Simulation summary

dielectric-dependent PBE0 gives Zr0.3Si0.7O2/4H-SiC (remark: a learned potential made the glass) a calculated dielectric film band gap (Eg) of 8.192 eV.